{"compound": "underdense amorphous InGaZnO₄ of density 4.75 g/cm³", "system": "O atom (bonded to 1 In and 2 Zn; 2.31 Å from the defect) at an O vacancy (charge +2; the missing O was bonded to 1 In and 1 Ga; nearest metals In at 2.4 Å, Ga at 2.5 Å, In at 3.0 Å, Ga at 3.3 Å and Zn at 3.3 Å)", "method": "r2SCAN", "remark": "such values missed their lab check; a learned potential made the glass; includes a lasting rearrangement of the glass", "C_Q (e²qQ/h) of ¹⁷O [MHz]": 4.55, "η (EFG)": 0.56}
{"compound": "amorphous In-Ga-Zn oxide (In:Ga:Zn = 1:3:2)", "system": "O atom (bonded to 2 Ga and 1 Zn; 2.68 Å from the defect) at an O vacancy holding one H (charge +1; as H on metal; the missing O was bonded to 1 In and 2 Ga; nearest metals Ga at 1.9 Å, Ga at 1.9 Å, In at 2.7 Å, Zn at 3.4 Å and In at 3.5 Å)", "method": "HSE06 on r2SCAN geometries", "remark": "such values missed their lab check; a learned potential made the glass", "C_Q (e²qQ/h) of ¹⁷O [MHz]": 4.57}